Calculated properties

a-Al<sub>2</sub>O<sub>3</sub>–largely disordered Zr<sub>3</sub>Ir interface, interfacial oxygen 4.5 nm⁻²
functional: r²SCAN
remark: a learned potential made the glass
vacuum WF of the gate electrode with the dielectric removed: 3.681 eV